formula, case, theory, remark, stored energy E_stored of the displacement damage after structural relaxation [eV]
BN, "lattice B atom given an initial recoil energy, hexagonal BN structure, bonded to 3 N, 192-atom cell at 0 K, at r2SCAN+rVV10's lattice, kicked about 3° off [11-20], 33° from pointing at a bonded neighbour, on a line that passes 0.1 Å from the B atom 2.5 Å ahead, one trajectory after a recoil of 81 eV", HSE06 on r2SCAN geometries, not checked against measurements, 11.33